r2SCAN+rVV10 gives monoclinic Br2 Ca1 H2 O2 Pb1 in Cm a hole effective mass (harmonic mean over directions) of 1.661 m_0.

rVV10 gives V3Te2 in I4/mmm an enthalpy of formation of -0.13 eV/atom.